VFeRuIr (space group Pmmm)
functional: r2SCAN meta-GGA
EFG Vzz (Ru): 6.53 ×10²¹ V/m²
EFG asymmetry parameter η at the Ru site: 0.93
Ru quadrupolar coupling magnitude: 72.6 MHz
highest-frequency Ru NQR line: 19.4 MHz

TlPb2SbO6 (space group C2/c)
functional: r2SCAN meta-GGA
EFG Vzz (Tl): 10.8 ×10²¹ V/m²
EFG asymmetry parameter η at the Tl site: 0.59
EFG Vzz (Pb): -14.4 ×10²¹ V/m²
EFG asymmetry parameter η at the Pb site: 0.38
EFG Vzz (Sb): -6.05 ×10²¹ V/m²
EFG asymmetry parameter η at the Sb site: 0.80

Co8FeS8 (space group Fm-3m)
functional: r2SCAN meta-GGA
EFG Vzz (Co): -0.76 ×10²¹ V/m²
EFG asymmetry parameter η at the Co site: 0.00
Co quadrupolar coupling magnitude: 7.72 MHz
highest-frequency Co NQR line: 1.66 MHz
EFG Vzz (Fe): 0.00 ×10²¹ V/m²

CsCaICl2 (space group P4/mmm)
functional: r2SCAN+rVV10
EFG Vzz (Cs): 3.10 ×10²¹ V/m²
EFG asymmetry parameter η at the Cs site: 0.00
Cs quadrupolar coupling magnitude: 0.257 MHz
highest-frequency Cs NQR line: 0.055 MHz
EFG Vzz (Ca): 2.04 ×10²¹ V/m²
EFG asymmetry parameter η at the Ca site: 0.00

ScRhO3 (space group Cmcm)
functional: r2SCAN meta-GGA
EFG Vzz (Sc): -3.09 ×10²¹ V/m²
EFG asymmetry parameter η at the Sc site: 0.79
Sc quadrupolar coupling magnitude: 16.4 MHz
highest-frequency Sc NQR line: 3.28 MHz
EFG Vzz (Rh): -8.62 ×10²¹ V/m²
EFG asymmetry parameter η at the Rh site: 0.75

Ni6OF11 (space group P1)
functional: r2SCAN+U
EFG Vzz (O): 16.8 ×10²¹ V/m²
EFG asymmetry parameter η at the O site: 0.13
O quadrupolar coupling magnitude: 10.4 MHz
highest-frequency O NQR line: 3.11 MHz

Tl2SeCl6 (space group Fm-3m)
functional: r2SCAN+rVV10
EFG Vzz (Tl): 0.00 ×10²¹ V/m²
EFG Vzz (Se): 0.00 ×10²¹ V/m²
EFG Vzz (Cl): 19.8 ×10²¹ V/m²
EFG asymmetry parameter η at the Cl site: 0.00
Cl quadrupolar coupling magnitude: 39.2 MHz
highest-frequency Cl NQR line: 19.6 MHz

U3Fe2C5 (space group I4/mmm)
functional: r2SCAN meta-GGA
EFG Vzz (Fe): -0.25 ×10²¹ V/m²
EFG asymmetry parameter η at the Fe site: 0.00